First-principles data

* Cu3Au-type MnPt₃: GGA-PBEsol N(E) within ~0.2 eV of EF 0.797 states/eV per atom, Fermi velocity averaged over the Fermi surface 3.965 10⁵ m/s, spin polarisation of the electronic states near the Fermi level 28.45 %, max. atomic spin moment ms 3.683 μ_B; vs experiment: ordered moment 3.64 μB (Cu3Au type, for Mn, ordered state)
* Hf₃Se in Cmcm: LDA (VWN) N(E) within ~0.2 eV of EF 0.628 states/eV per atom
* TaNb₃CN in Cm, fixed TaMo₃CN cell: r²SCAN N(E) within ~0.2 eV of EF 0.597 states/eV per atom, Drude ħω_p (rms average over x, y and z) 5.121 eV, ρ0λ averaged over transport directions 9.078 10⁻¹⁶ Ω m²
* FeB-type TiSi in Pnma, +0.5% biaxial strain in the (001) plane: GGA-PBEsol N(E) within ~0.2 eV of EF 0.297 states/eV per atom, ΔE vs. the undeformed cell 0.736 meV per atom, average in-plane normal stress (+ tensile, − compressive) 1.653 GPa
* LaAuGa₆ in P4/mmm, under biaxial strain of +1% in the (100) plane: r2SCAN-L N(E) within ~0.2 eV of EF 0.275 states/eV per atom, ΔE vs. the undeformed cell -0.969 meV per atom, average in-plane normal stress (+ tensile, − compressive) 0.882 GPa
* PrAuGe in P6₃mc: GGA-PBEsol N(E) within ~0.2 eV of EF 2.433 states/eV per atom, spin polarisation of the electronic states near the Fermi level 96.11 %, max. atomic spin moment ms 1.951 μ_B
* ZrGa₂Ge in I4/mmm: GGA-PBEsol N(E) within ~0.2 eV of EF 0.518 states/eV per atom, Fermi velocity averaged over the Fermi surface 5.064 10⁵ m/s, modulus of rigidity (Hill average) 50.53 GPa, modulus of elasticity (Hill average) 131.0 GPa, elastic tensor component C11 186.5 GPa, elastic tensor component C12 101.8 GPa
* ordered Ge₀.₁₂₅Si₀.₈₇₅ in R3, fixed SnSi₇ cell: r²SCAN N(E) within ~0.2 eV of EF 0.050 states/eV per atom